At the DFT-PBEsol level, the (110) surface plane of TaSi2C3 (space group Cmc21, No. 36) (film thickness 9.8 Å) shows a density of states within about 0.2 eV of the Fermi energy of 0.348 states/eV per atom. At the DFT-PBEsol level, Rb3KZnP2 (space group R3m) (remark: doubtful) shows a hole effective mass m_h* harmonically averaged over directions of 2.191 m_e. According to DFT-HSE06, a neutral Se vacancy (next to 4 Mo) in Mo6AgSe8 (space group R-3, No. 148) (30-site supercell, all Δμ = 0 relative to the elemental phases) (remark: doubtful: it includes the strain energy of another functional's geometry) has a defect formation energy of 2.2 eV. According to DFT-HSE06, the (110) surface plane of Hf2ZnIn (space group P4/mmm, No. 123) (film thickness 4.3 Å) has a work function of 3.7 eV. According to N12, Co at the C position in SiC2N4 (space group Pn-3m, No. 224) (1 in every 16 substituted) (remark: doubtful: it includes the strain energy of another functional's geometry) has a substitutional energy of 5.6 eV. At the r²SCAN+rVV10 level, the (11-20) surface plane of Ni2AuInSb (space group P3m1, No. 156) (film thickness 6.3 Å) shows a calculated E_gap of 0.0 eV. According to HISS, a (001)-oriented film of Y5AuTe4 (thickness ≈ 9 Å, indices referred to the ordered cell, Gd substituted for the outermost Y) has a net magnetization of 2.5 Bohr magnetons per atom. According to DFT-HSE06, C at the O position (next to 4 Ca) in calcium pyroniobate (Ca2Nb2O7) (space group Fd-3m, No. 227) (1 in every 28 substituted) (remark: doubtful) has a calculated maximum gap around the Fermi energy of 0.930 eV. In the lab, undoped Ca2Nb2O7 (phase not stated) shows a band gap of 4.3 eV (powder). According to DFT-HSE06, the (010) surface plane of cementite-type Cr3C (film thickness 13.2 Å) has a calculated E_gap of 0.0 eV. According to SevenNet-l3i5 (machine-learned potential), the (110) surface plane of Ti2NbRu3 (space group P4/mmm, No. 123) (film thickness 8.7 Å) has a surface energy per unit area of 1.8 J/m2. At the DFT-PBEsol level, sanguite (KCuCl3) (space group P21/c) (remark: not the ground state; doubtful) shows a net magnetization of 0.2 Bohr magnetons per atom. At the r²SCAN+D3(BJ) level, the (11-20) surface of RbHS (space group R3m) (15.5 Å film) shows a surface energy per unit area of 0.3 J/m2. At the DFT-PBEsol level, the (10-11) surface plane of Ba2SH2 (space group P-3m1, No. 164) (film thickness 10.2 Å) shows an electron affinity χ of 0.8 eV. According to DFT-r2SCAN, Sr2Bi2Cu2S4TeSe (space group Amm2, No. 38) has a ΔH_f of -1.0 eV/atom. At the PET-MAD-S 1.6+D3(BJ) (machine-learned potential) level, the (110) surface plane of CsClF (space group I4/mmm, No. 139) (film thickness 9.0 Å) shows a surface energy per unit area of 0.2 J/m2. At the DFT-PBEsol level, the (010) surface plane of Pt5NiGeSi2 (space group Amm2, No. 38) (film thickness 11.5 Å) shows a surface energy per unit area of 1.7 J/m2. At the MGGAC level, the (001) surface plane of Al2V2O7 (space group C2/c, No. 15) (film thickness 9.7 Å) shows an electron affinity χ of 5.2 eV. According to DFT-r2SCAN, a neutral C vacancy (site 1 of 3) in monoclinic V6C5 (space group C2/m, No. 12) (simulation box of 33 atoms) has a mean radial shift ⟨Δr⟩ of the defect's first neighbours (negative if inward) of 0.055 angstrom and a greatest distance moved by any host atom of 0.075 angstrom. According to DFT-PBEsol, Rh at the Ta position in WC-type tantalum nitride (1 in every 18 substituted) has a density of states within about 0.4 eV of the Fermi energy of 0.114 states/eV per atom. According to DFT-r2SCAN, a (001)-oriented film of RhPt2 (~12 Å thick, outermost Pt replaced by Ni) has a net magnetization of 0.8 Bohr magnetons per atom. According to DFT-HSE06, the (11-20) surface plane of LaAgPb (space group P63mc, No. 186) (film thickness 9.7 Å) (remark: doubtful: it includes the strain energy of another functional's geometry) has a surface energy per unit area of 1.0 J/m2. At the r²SCAN+SOC level, the (11-20) surface plane of Nb4B2SnGe (space group P-6m2, No. 187) (film thickness 8.2 Å) shows a work function of 3.9 eV. According to PET-OMat-S (machine-learned potential), Fe2PdMn5Co (space group Cm, No. 8) has a volume of 12 Å³ per atom. At the BEEF-vdW level, a neutral Ir vacancy (13-fold site) in Ti5MnIr6 (space group Immm, No. 71) (24-site supercell, all Δμ = 0 relative to the elemental phases) (remark: doubtful: it includes the strain energy of another functional's geometry) shows a defect formation energy of 2.2 eV. According to DFT-r2SCAN, a neutral N vacancy (site 1 of 2) in In3NP2 (space group Cm) (36-atom cell, from the pure elements) has a defect formation energy of 1.1 eV. According to PET-MAD-S 1.6 (machine-learned potential), Hf5Te4 (space group I4/m) has a ΔH_f of -0.7 eV/atom. At the PET-OMat-S (machine-learned potential) level, a neutral P-on-In antisite (site 2 of 2) in In3AlP2As2 (space group C2, No. 5) (32-site supercell, all Δμ = 0 relative to the elemental phases) shows a defect formation energy of 2.0 eV. According to DFT-r2SCAN, the (100) surface plane of ZnVO3 (space group Pnma, No. 62) (film thickness 5.1 Å) has a net magnetization of 0.2 Bohr magnetons per atom. At the MS-B86bl level, the (110) surface of MoNi2Al (space group P4/mmm) (3.8 Å film) shows a density of states within about 0.2 eV of the Fermi energy of 0.821 states/eV per atom. According to DFT-PBEsol, Mo at the Ta position (site 5 of 7) in Ta7WC4 (space group Pm, No. 6) (1 in every 14 substituted) has a substitutional energy of 0.8 eV. At the HSE12s level, the (100) surface plane of KH2N (space group P21212, No. 18) (film thickness 9.2 Å) shows a calculated E_gap of 3.2 eV. According to MACE-MPA-0 (machine-learned potential), IrNiRhAl4 (space group Amm2) has a volume of 15 Å³ per atom.